Computed values

Q: What does harmonic transition-state theory on RPBE//rev-vdW-DF2 give for the reaction CHCCHCHC* → CCHCHC* + CH* on Rh(111)?
A: The 200 °C forward rate constant, log10(k/s⁻¹) is 3.6, the 300 °C forward rate constant, log10(k/s⁻¹) is 5.2, the 400 °C forward rate constant, log10(k/s⁻¹) is 6.3 and the log10 of the reverse reaction rate per site in s⁻¹ at unit coverages and 300 °C is 3.3.

Task: estimate the harmonic transition-state theory on r2SCAN+rVV10//rev-vdW-DF2 result for the elementary step Ti(HCl)NCl* → TiNCl* + HCl* on TiN(100) with mixed N/Ti termination (remark: the same calculation in rev-vdW-DF2 missed its lab check on barriers; freeing the products takes more than this barrier; a reactant or product has no intact minimum).
Answer: 200 °C forward rate constant, log10(k/s⁻¹) 12.4, 300 °C forward rate constant, log10(k/s⁻¹) 12.4 and 400 °C forward rate constant, log10(k/s⁻¹) 12.4

Task: estimate the harmonic transition-state theory on r2SCAN+rVV10//rev-vdW-DF2 result for SiClF$_{3}$* dissociation into SiClF$_{2}$* and F* on the Si-terminated C49-TiSi$_{2}$(021) surface (a < c < b) (remark: the same calculation in rev-vdW-DF2 missed its lab check on barriers; DFT didn't follow the whole path).
Answer: 200 °C forward rate constant, log10(k/s⁻¹) 5.8, 300 °C forward rate constant, log10(k/s⁻¹) 6.9, 400 °C forward rate constant, log10(k/s⁻¹) 7.6, log10 of the reverse reaction rate per site in s⁻¹ at unit coverages and 300 °C 2.3 and log10 of the reaction probability per gas-surface collision at 300 °C -6.8

Task: estimate the harmonic transition-state theory on r2SCAN+rVV10//rev-vdW-DF2 result for the reaction Ru(CH2C(CH)CH2)* → Ru* + CH2C(CH)CH2* on Ru(10-15) (remark: the same calculation in rev-vdW-DF2 missed its lab check on barriers; the barrier may be too low, as DFT didn't follow the whole path).
Answer: 200 °C forward rate constant, log10(k/s⁻¹) 7.2, 300 °C forward rate constant, log10(k/s⁻¹) 8.2, 400 °C forward rate constant, log10(k/s⁻¹) 8.9 and log10 of the reverse reaction rate per site in s⁻¹ at unit coverages and 300 °C 5.7

Q: What does harmonic transition-state theory on r2SCAN+rVV10//rev-vdW-DF2 give for the dissociation of SiCl$_{3}$N(C(CH$_{3}$)(NCH$_{3}$))(CH$_{3}$)* into Me-amd* and SiCl$_{3}$* on Si-terminated NiSi$_{2}$(111) (Me-amd: N,N'-dimethylacetamidinate) (remark: the same calculation in rev-vdW-DF2 missed its lab check on barriers; a lower, chelated state may have been missed; only an estimate, as no saddle converged)?
A: The 200 °C forward rate constant, log10(k/s⁻¹) is 1.7, the 300 °C forward rate constant, log10(k/s⁻¹) is 3.7 and the 400 °C forward rate constant, log10(k/s⁻¹) is 5.2.

Task: estimate the harmonic transition-state theory on optB88-vdW//rev-vdW-DF2 result for the reaction Al(CH2CHCH2)Cl* → AlCl* + CH2CHCH2* on Al/Ni-terminated NiAl(110) (remark: the same calculation in rev-vdW-DF2 missed its lab check on barriers; the saddle has no imaginary mode on a rigid slab).
Answer: 200 °C forward rate constant, log10(k/s⁻¹) 6.7, 300 °C forward rate constant, log10(k/s⁻¹) 7.5, 400 °C forward rate constant, log10(k/s⁻¹) 8.1 and log10 of the reverse reaction rate per site in s⁻¹ at unit coverages and 300 °C 10.5

Task: estimate the harmonic transition-state theory on optB88-vdW//rev-vdW-DF2 result for the decomposition of SiH$_{2}$F$_{2}$* into SiH$_{2}$F* and F* over the Mo/Si-terminated (110) facet of MoSi$_{2}$ in its tetragonal phase (remark: the same calculation in rev-vdW-DF2 missed its lab check on barriers; it probably has a faster way to split).
Answer: 200 °C forward rate constant, log10(k/s⁻¹) 5.0, 300 °C forward rate constant, log10(k/s⁻¹) 6.4, 400 °C forward rate constant, log10(k/s⁻¹) 7.4, log10 of the reverse reaction rate per site in s⁻¹ at unit coverages and 300 °C 9.5 and log10 of the reaction probability per gas-surface collision at 300 °C -0.3

Task: estimate the harmonic transition-state theory on rev-vdW-DF2 result for the reaction of adsorbed MoCl with adsorbed H to give adsorbed Mo and adsorbed HCl on the (111) surface of molybdenum (remark: this method missed its lab check on barriers; freeing the products takes more than this barrier; the saddle is mainly another motion than the bond's breaking; a reactant or product has no intact minimum).
Answer: log10 of the forward reaction rate per site in s⁻¹ at unit coverages and 200 °C -13.3, log10 of the forward reaction rate per site in s⁻¹ at unit coverages and 300 °C -8.5 and log10 of the forward reaction rate per site in s⁻¹ at unit coverages and 400 °C -5.1

Task: estimate the harmonic transition-state theory on RPBE//rev-vdW-DF2 result for the reaction CH$_{2}$CCH(a) → CHCCH(a) + H(a) on IrSi(011), Si termination, b < a < c axis convention.
Answer: 200 °C forward rate constant, log10(k/s⁻¹) 2.7, 300 °C forward rate constant, log10(k/s⁻¹) 4.6, 400 °C forward rate constant, log10(k/s⁻¹) 5.9 and log10 of the reverse reaction rate per site in s⁻¹ at unit coverages and 300 °C 6.0

Task: estimate the harmonic transition-state theory on rev-vdW-DF2 result for the reaction H2* → 2 H* on Al-terminated Al3Ta(110) (remark: this method missed its lab check on barriers).
Answer: 200 °C forward rate constant, log10(k/s⁻¹) 0.3, 300 °C forward rate constant, log10(k/s⁻¹) 1.9, 400 °C forward rate constant, log10(k/s⁻¹) 3.0, log10 of the reverse reaction rate per site in s⁻¹ at unit coverages and 300 °C 6.3 and log10 of the reaction probability per gas-surface collision at 300 °C -9.6

Q: What does harmonic transition-state theory on optB88-vdW//rev-vdW-DF2 give for the reaction Ta(N(CH3)2)3(NH)* → Ta(N(CH3)2)3N* + H* on N-terminated ε-TaN(10-11) (remark: the same calculation in rev-vdW-DF2 missed its lab check on barriers)?
A: The 200 °C forward rate constant, log10(k/s⁻¹) is -0.1, the 300 °C forward rate constant, log10(k/s⁻¹) is 2.2, the 400 °C forward rate constant, log10(k/s⁻¹) is 3.8 and the log10 of the reverse reaction rate per site in s⁻¹ at unit coverages and 300 °C is -6.6.

Task: estimate the harmonic transition-state theory on rev-vdW-DF2 result for WOCl$_{4}$(a) → WCl$_{4}$(a) + O(a) on the Si-terminated (112) face of the tetragonal polymorph of WSi$_{2}$ (remark: this method missed its lab check on barriers; the surface itself rearranges; a lower path, on which other bonds change too, may exist; a reactant or product has no intact minimum).
Answer: 200 °C forward rate constant, log10(k/s⁻¹) 1.7, 300 °C forward rate constant, log10(k/s⁻¹) 3.6, 400 °C forward rate constant, log10(k/s⁻¹) 5.0 and log10 of the reaction probability per gas-surface collision at 300 °C 0.0

Q: What does harmonic transition-state theory on rev-vdW-DF2 give for the reaction SiH$_{2}$(a) → SiH(a) + H(a) on PtSi(011), Si termination, b < a < c axis convention (remark: this method missed its lab check on barriers)?
A: The 200 °C forward rate constant, log10(k/s⁻¹) is 7.3, the 300 °C forward rate constant, log10(k/s⁻¹) is 8.3, the 400 °C forward rate constant, log10(k/s⁻¹) is 9.0 and the log10 of the reverse reaction rate per site in s⁻¹ at unit coverages and 300 °C is 5.0.

Q: What does harmonic transition-state theory on optB88-vdW//rev-vdW-DF2 give for the reaction SiH3F* → SiH2F* + H* on Ni/Si-terminated NiSi(111) (remark: the same calculation in rev-vdW-DF2 missed its lab check on barriers; no saddle was found on the path)?
A: The 200 °C forward rate constant, log10(k/s⁻¹) is 10.3, the 300 °C forward rate constant, log10(k/s⁻¹) is 10.7, the 400 °C forward rate constant, log10(k/s⁻¹) is 11.1, the log10 of the reverse reaction rate per site in s⁻¹ at unit coverages and 300 °C is 1.5 and the log10 of the reaction probability per gas-surface collision at 300 °C is -1.4.

Q: What does harmonic transition-state theory on r2SCAN+rVV10//rev-vdW-DF2 give for SiHCl(ads) → SiCl(ads) + H(ads) on CoSi(100) with mixed Co/Si termination (remark: the same calculation in rev-vdW-DF2 missed its lab check on barriers; the slab's lower magnetic state isn't used)?
A: The 200 °C forward rate constant, log10(k/s⁻¹) is 11.2, the 300 °C forward rate constant, log10(k/s⁻¹) is 11.6, the 400 °C forward rate constant, log10(k/s⁻¹) is 11.9 and the log10 of the reverse reaction rate per site in s⁻¹ at unit coverages and 300 °C is 12.7.

Task: estimate the harmonic transition-state theory on rev-vdW-DF2 result for the dissociation of adsorbed C$_{2}$H$_{5}$ to adsorbed CH$_{3}$ and CH$_{2}$ on Sc/Si-terminated ScSi(010) (c < a < b setting) (remark: this method missed its lab check on barriers).
Answer: 200 °C forward rate constant, log10(k/s⁻¹) -6.9, 300 °C forward rate constant, log10(k/s⁻¹) -3.2 and 400 °C forward rate constant, log10(k/s⁻¹) -0.6

Q: What does harmonic transition-state theory on optB88-vdW//rev-vdW-DF2 give for splitting of chemisorbed SiH$_{2}$F into adsorbed SiHF and a hydrogen adatom on Si-terminated NbSi$_{2}$(10-12) (remark: the same calculation in rev-vdW-DF2 missed its lab check on barriers; further bonds break past the saddle)?
A: The 200 °C forward rate constant, log10(k/s⁻¹) is 10.5, the 300 °C forward rate constant, log10(k/s⁻¹) is 11.0 and the 400 °C forward rate constant, log10(k/s⁻¹) is 11.3.

Task: estimate the harmonic transition-state theory on optB88-vdW//rev-vdW-DF2 result for the Al–Cl scission step Al(C5H7O2)Cl* → Al(C5H7O2)* + Cl* (C5H7O2 = acetylacetonate) on Al/Sc-terminated Al$_{3}$Sc(111) (acac: acetylacetonate) (remark: the same calculation in rev-vdW-DF2 missed its lab check on barriers; an earlier saddle may be higher).
Answer: 200 °C forward rate constant, log10(k/s⁻¹) 9.5, 300 °C forward rate constant, log10(k/s⁻¹) 10.1, 400 °C forward rate constant, log10(k/s⁻¹) 10.6 and log10 of the reverse reaction rate per site in s⁻¹ at unit coverages and 300 °C 11.0

Task: estimate the harmonic transition-state theory on RPBE//rev-vdW-DF2 result for the formation of SiH$_{3}$SiH$_{2}$SiH$_{2}$* and HCl* from Si$_{3}$H$_{8}$* and Cl* on the Si-terminated (011) facet of MnP-type RhSi (b < a < c setting) (remark: only an estimate, as no saddle converged).
Answer: log10 of the forward reaction rate per site in s⁻¹ at unit coverages and 200 °C 1.5, log10 of the forward reaction rate per site in s⁻¹ at unit coverages and 300 °C 3.7, log10 of the forward reaction rate per site in s⁻¹ at unit coverages and 400 °C 5.3 and log10 of the reverse reaction rate per site in s⁻¹ at unit coverages and 300 °C 5.2

Q: What does harmonic transition-state theory on RPBE//rev-vdW-DF2 give for *CH$_{3}$ → *CH$_{2}$ + *H over Co(0001)?
A: The 200 °C forward rate constant, log10(k/s⁻¹) is 6.5, the 300 °C forward rate constant, log10(k/s⁻¹) is 7.7, the 400 °C forward rate constant, log10(k/s⁻¹) is 8.6 and the log10 of the reverse reaction rate per site in s⁻¹ at unit coverages and 300 °C is 8.7.

Q: What does harmonic transition-state theory on optB88-vdW//rev-vdW-DF2 give for the fragmentation of SiH$_{3}$OCH(CH$_{2}$N(CH$_{3}$)$_{2}$)(CH$_{3}$) adsorbed on Ni(111) into the surface species SiH$_{3}$ and 1-(dimethylamino)propan-2-olate (dmap: 1-dimethylamino-2-propoxide) (remark: the same calculation in rev-vdW-DF2 missed its lab check on barriers; the path may rise further; it probably has a faster way to split; only an estimate, as no saddle converged; further bonds break past the saddle)?
A: The 200 °C forward rate constant, log10(k/s⁻¹) is 9.9, the 300 °C forward rate constant, log10(k/s⁻¹) is 10.3, the 400 °C forward rate constant, log10(k/s⁻¹) is 10.6, the log10 of the reverse reaction rate per site in s⁻¹ at unit coverages and 300 °C is 0.6 and the log10 of the reaction probability per gas-surface collision at 300 °C is 0.0.

Q: What does harmonic transition-state theory on RPBE//rev-vdW-DF2 give for the surface step Ir(CH$_{2}$CHCH$_{2}$)* + H* → Ir* + CH$_{3}$CHCH$_{2}$* on IrAl(110) terminated by both Al and Ir (remark: a much lower path may exist)?
A: The log10 of the forward reaction rate per site in s⁻¹ at unit coverages and 200 °C is -5.1, the log10 of the forward reaction rate per site in s⁻¹ at unit coverages and 300 °C is -2.1, the log10 of the forward reaction rate per site in s⁻¹ at unit coverages and 400 °C is 0.0 and the log10 of the reverse reaction rate per site in s⁻¹ at unit coverages and 300 °C is 7.4.

Task: estimate the harmonic transition-state theory on r2SCAN+rVV10//rev-vdW-DF2 result for the reaction Ta(CH3C(CH2)(CH3)N)(N(CH3)2)3* → Ta(N(CH3)2)3* + CH3C(CH2)(CH3)N* on Si-terminated TaSi2(10-12) (remark: the same calculation in rev-vdW-DF2 missed its lab check on barriers; the barrier may be far too high, as the path may not begin at the reactant's lowest pose).
Answer: 200 °C forward rate constant, log10(k/s⁻¹) -11.4, 300 °C forward rate constant, log10(k/s⁻¹) -7.3, 400 °C forward rate constant, log10(k/s⁻¹) -4.4 and log10 of the reverse reaction rate per site in s⁻¹ at unit coverages and 300 °C -21.3

Q: What does harmonic transition-state theory on r2SCAN+rVV10//rev-vdW-DF2 give for bond scission in Mo(HBr)(NH)* to give Mo(NH)* and HBr* on a β-Mo$_{2}$N(001) slab terminated by Mo and N atoms (remark: the same calculation in rev-vdW-DF2 missed its lab check on barriers)?
A: The 200 °C forward rate constant, log10(k/s⁻¹) is 9.3, the 300 °C forward rate constant, log10(k/s⁻¹) is 9.8 and the 400 °C forward rate constant, log10(k/s⁻¹) is 10.2.